Computed values

KTaVCl<sub>7</sub> (P4<sub>2</sub>/mmc, tetragonal) by r2SCAN+rVV10 → ΔH<sub>f</sub> -1.77 eV/atom
monoclinic MoO<sub>2</sub> (P2<sub>1</sub>/c, monoclinic), spin-unpolarized by r2SCAN+U → ΔH<sub>f</sub> -1.85 eV/atom; vs experiment: MoO2 (P21/c): formation enthalpy -588 kJ/mol (298 K)
ZrPtC (F-43m, cubic) by HSE → theoretical bandgap 0.00 eV
CsRbK4O3 (Ama2) by HSE → theoretical bandgap 3.21 eV
K2Be2GeSe (Imm2) by HSE → theoretical bandgap 0.87 eV
BeH<sub>3</sub>BO<sub>4</sub> (P1, triclinic) by r2SCAN+rVV10 → theoretical direct band gap 6.71 eV
Ba<sub>2</sub>HfO<sub>4</sub> (I4/mmm, tetragonal) by GGA-PBE → net spin moment 0.00 Bohr magnetons per atom
Li3NiF6 (C2/m) by r2SCAN+U → atomic volume 10.0 Å³/atom
Ba<sub>4</sub>Sb<sub>2</sub>O (I4mm, tetragonal) by HSE → theoretical direct band gap 1.20 eV
FeInF<sub>6</sub> (Imma, orthorhombic) by r2SCAN+U → theoretical bandgap 4.01 eV
ArCr2CBr2 (P-3m1) by r2SCAN+rVV10 → theoretical bandgap 1.16 eV
Cs<sub>2</sub>Ni<sub>3</sub>Tl<sub>2</sub>In<sub>5</sub> (P6/mmm, hexagonal), spin-unpolarized by r²SCAN → mass per unit volume 6.29 g/cc, cohesive energy (E<sub>coh</sub>) 2.81 eV/atom, density of states at the Fermi energy 0.48 per eV per atom